compound  space group  case  functional  remark  result
triclinic AuGaBrI3  P1  nanosheet, 2 monolayers  HSEsol  -  theoretical minimum direct band gap 2.823 eV
trigonal Hf2Zr3CrN6  P-3m1  Mo on the Hf site (Mo_Hf), substitution level 1/6  r2SCAN+rVV10  doubtful: it includes the strain energy of another functional's geometry  substitutional energy 2.93 eV
monoclinic Pt4Ni5  C2/m  -  HSE06  -  density of states within about 0.2 eV of the Fermi energy 0.382 states/eV per atom; spin polarization ratio near the Fermi energy -40.65 %; largest local magnetic moment (spin contribution) 1.309 Bohr magnetons
rhombohedral Cs3Ag3As2  R-3m  -  PBEsol  -  reciprocal of the direction-averaged inverse hole effective mass 0.931 mₑ; shear modulus (VRH average) 8.12 GPa; VRH-averaged elastic modulus E 21.69 GPa; single-crystal elastic constant C11 33.56 GPa; single-crystal elastic constant C12 11.84 GPa; single-crystal elastic constant C13 16.94 GPa